| compound | space group | method | mean Sc-site bond distance (CN = 7) [Å] |
|---|---|---|---|
| scandium niobate | P21 | GGA-PBE | 2.180 |
| La3ScO6 | Cm | GGA-PBE | 2.548 |